Computed values

When TlLaMo2O8 (I-4) is calculated with r2SCAN with independent particles and HSE06's gap, at long wavelengths, the long-wave birefringence by independent particles is 0.063 and the long-wave refractive index by independent particles is 2.19.